Computed values

PET-OMat-S (machine-learned potential) predicts that tetragonal PtAg3Zn4 (P4/mmm) (remark: doubtful: it relaxed to a cell whose proportions differ from the given one's by over 8%; without LO-TO splitting) has a maximum zone-center phonon frequency (no LO-TO splitting) of 184 cm^-1.

r2SCAN predicts that a N substitutional on O (N_O) (next to 2 Ta) in tetragonal Ba2TaRuO6 (P4/mmm) (1 out of 24) has a N(E) within ~0.4 eV of EF of 0.200 states/eV per atom, a spin polarization ratio near the Fermi energy of -59.11 %, a M_tot per cell of 5 μB and a maximum atom-resolved spin moment of 0.805 μB.

r2SCAN gives Al substituting for Fe in MnFe (P-6m2) (1 in 18) a N(E) within ~0.4 eV of EF of 1.148 states/eV per atom.

r2SCAN predicts that Ni5SnAs2 (Immm) has a N(E) within ~0.2 eV of EF of 0.637 states/eV per atom.